DFT results

[DFT-r2SCAN] LaMgGa3 (Cmcm): wavelength (dip in reflectance) = 580 nm, reflectance (dip in reflectance) = 47 %